formula, space group, system, functional, remark, defect formation energy [eV]
InGaS₂ (indium gallium sulfide), No. 187, "neutral In vacancy, 32-atom cell, from the pure elements", LDA, doubtful: it includes the strain energy of another functional's geometry, 2.8